First-principles data

AlB5N6 in P-62m, #189 (biaxial ε_∥ = +3%, (0001) plane) was studied in PBE+D3(BJ), where its strain component in the direction normal to (0001) equals -0.060 %.